| crystal | symmetry | method | E_f [eV/atom] |
|---|---|---|---|
| MnRhAs | #129 | r2SCAN | -0.4 |
| CsInNpBr6 | #149 | r2SCAN+U | -1.6 |
| C18H12Br2S4 | #14 | r2SCAN+rVV10 | 0.1 |
| WTe4Cl | #2 | r2SCAN+rVV10 | -0.3 |
| Li5NiSi2O8 | #5 | r2SCAN+U | -2.4 |
| Li4BiCoO6 | C2 | r2SCAN+U | -1.7 |
| Ca2TaN3 | #64 | r2SCAN | -1.4 |
| Na2DyYS4 | #10 | r2SCAN | -2.1 |
| C15H15NO4 | #2 | r2SCAN+rVV10 | -0.2 |
| LiBiHgF6 | P-31c | r2SCAN | -2.3 |
| NiInGaO4 | #74 | r2SCAN+U | -1.8 |
| In2AlCrTe6 | #15 | r2SCAN+rVV10 | -0.4 |